Formula	Symmetry	System	Functional	Remark	Result
Mg2Hg2Te3Se	Cm	-	HSE06	-	highest zone-centre vibration of the computed cell 284.1 cm⁻¹; energy of mixing from MgHgSe2 and MgHgTe2 in the Cm structure -8.916 meV/atom
Sr₂RuTlO₆	Fm3̄m	-	HSE12s	not the ground state	mean electron effective mass 0.25 m_e
CuNi₂InSb	P3m1	-	PBEsol	-	formation energy -0.14 eV/atom
KLi₂P	R3m	-	BLYP	without LO-TO splitting	highest zone-center phonon frequency 451 cm-1
RbIBr₂	R3̄m	-	HSE06	-	calculated band gap 3.01 eV
Sn3PtS4Se2Te2	Cm	-	r2SCAN+D3(BJ)	-	mean electron effective mass 0.42 m_e
HfZr₂	P6̄2m	-	LDA	-	density of states within about 0.2 eV of the Fermi level 1.033 states/eV per atom
KBa₂AsO₅	Immm	-	SevenNet-l3i5 (machine-learned potential)	-	shear modulus (Hill average) 29.15 GPa; Young's modulus (Hill average) 75.35 GPa; Poisson's ratio (Hill average) 0.292; longitudinal speed of sound in a polycrystal 4.442 km/s; transverse speed of sound in a polycrystal 2.406 km/s; elastic Debye temperature 309.9 K
Ba3Ga2O6	I4/mmm	on the lattice of Sr3Ga2O6	r2SCANh	-	calculated smallest direct gap 3.052 eV
NOIF₄	I4cm	P = 3 GPa	vdW-DF-cx	-	volume 14.8 Å³/atom
CrS₂	Pa3̄	-	TM	-	density of states within about 0.4 eV of the Fermi level 0.204 states/eV per atom; spin polarisation near the Fermi level -12.67 %; largest spin moment on one atom 2.575 μB
Rh₄AgLi	Pmmm	applied [010]–[001] shear of +3.6%	revTPSS	-	density of states within about 0.2 eV of the Fermi level 1.144 states/eV per atom
Mg₃ZnSe₄	Cm	-	r2SCAN+D3(BJ)	-	hole mass (harmonic mean over directions) 0.517 m_e
Li₂LaBiSe₃S	Pm	-	r2SCAN	-	static dielectric constant 46.0
InGa₅NPBi₄	Pmm2	-	r2SCAN+D3(BJ)	-	density of states within about 0.4 eV of the Fermi level 0.120 states/eV per atom
CsRbLi₂HfSe₄	P2	-	r2SCAN	-	hole mass (harmonic mean over directions) 1.053 m_e; highest zone-centre vibration of the computed cell 395.4 cm⁻¹; energy of mixing from Cs2Li2HfSe4 and Rb2Li2HfSe4 in the C222 structure 1.619 meV/atom